With PBEsol, we obtain for an atomically thin sheet of ordered Mo0.25W0.75Se2 (biaxial strain ε_∥ = +1%) an electron affinity of 3.73 eV. Calculations on MoNbCN in Pm with PBEsol yield a density of states within about 0.2 eV of the Fermi level of 0.542 states/eV per atom.